Simulation summary

* CH3C(CH)CHC(CH2)CH3 adsorbate on Ru(0001): RPBE//rev-vdW-DF2 (remark: the same calculation in rev-vdW-DF2 missed its lab check) formation energy relative to CH4(g) and H2(g) 7.02 eV
* CH on Rh(111) with 6.0 preadsorbed I atoms per nm², surface cell area 1.01 nm²: r2SCAN+rVV10//rev-vdW-DF2 (remark: the same calculation in rev-vdW-DF2 missed its lab check on clean surfaces; the slab's lower magnetic state isn't used) formation energy relative to CH4(g) and H2(g) 1.16 eV, change in adsorption energy relative to the clean surface (positive = weaker binding) 0.56 eV
* substitutional fluorine impurity (F_O) in low-density (5.24 g cm⁻³) amorphous InGaZnO4, O site originally coordinated by two Ga (1.82, 1.89 Å) and one Zn (2.03 Å), Fermi level at the CBM, referenced to ½F2 and ½O2: r2SCAN (remark: a learned potential made the glass; not checked against measurements; one site in one model) E_f (q = +1) -0.86 eV
* vacant O site near the interface of orthorhombic-phase Hf0.5Zr0.5O2(100) on amorphous SiO2, 3.3 Å into the amorphous SiO2 from interface 2, at a site bonded to 2 Si, Fermi level at the VBM of orthorhombic Hf0.5Zr0.5O2, against O2 molecules: HISS (remark: one site in one model; not checked against measurements) E_f (q = +2) 1.66 eV, E_f (q = +1) 4.50 eV, E_f (q = 0) 5.90 eV
* atomic Ni adsorbed on Al/Ni-terminated NiAl(110) precovered with 6.4 Al(CH3) per nm², 0.94 nm² cell: rev-vdW-DF2 (remark: this method missed its lab check on clean surfaces) ΔE_form vs. Ni(s) -0.54 eV, change in adsorption energy relative to the clean surface (positive = weaker binding) -1.50 eV
* adsorbed SiFCH3 on the Ni-terminated (100) surface of δ-Ni2Si (axis convention b < a < c): rev-vdW-DF2 (remark: this method missed its lab check) formation energy w.r.t. CH4(g) + SiH4(g) + HF(g) + H2(g) -1.95 eV
* a-In2O3:F_i, fluoride site at q = -1, F–In bond lengths 2.12 and 2.14 Å, Fermi level at the CBM, referenced to ½F2: HISS (remark: a learned potential made the glass; not checked against measurements; one site in one model; includes a lasting rearrangement of the glass) E_f (q = -1) -3.23 eV
* CH2/MoSi2(10-11) (hexagonal phase, Si termination): rev-vdW-DF2 (remark: this method missed its lab check) formation energy relative to CH4(g) and H2(g) 0.38 eV